- clean Pt(111) surface, reaction Mo(MeCp)(CO)2(NO) → Mo(MeCp)(CO)(NO)* + CO* (Mo(MeCp)(CO)2(NO) = dicarbonyl(methylcyclopentadienyl)(nitrosyl)molybdenum), surface cell area 1.07 nm²: rev-vdW-DF2//r2SCAN+rVV10 (remark: not checked against measurements; its electronic state is in doubt) ΔE_r for forming the adsorbed products from the non-interacting reactants, with the surface annealed -3.72 eV
- m-hafnium oxide, N_O-Mg_Hf, charge 0, at a 3-fold site of O, C1 symmetry, local vibrational mode: the only one, mainly a stretch of O-N: r²SCAN mode kinetic energy fraction on the defect N 0.55, normalized kinetic energy distribution (KED) weight in the mode for a neighboring O atom 1.39 Å away from the defect's N 0.44